Calculated properties

Task: estimate the HSE06 on r2SCAN geometries result for an O vacancy (charge +1; the missing O was bonded to 2 In and 1 Zn; nearest metals Zn at 1.9 Å, In at 2.0 Å, In at 2.0 Å, Ga at 3.3 Å and Zn at 3.6 Å) in InGaZnO4 (amorphous, quench rate = 3 K/ps) (remark: not checked against measurements; a learned potential made the glass; this form is never the stable one in HSE06).
Answer: square root of the second central moment of the full EPR spectrum due to In, Ga and H hyperfine interactions 212.4 mT, standard deviation of the full EPR spectrum due to In, Ga and H hyperfine splittings excluding the largest-contributing nucleus 140.6 mT and participation ratio (PR) of the spin density as a fraction of a roughly 170-atom cell 0.070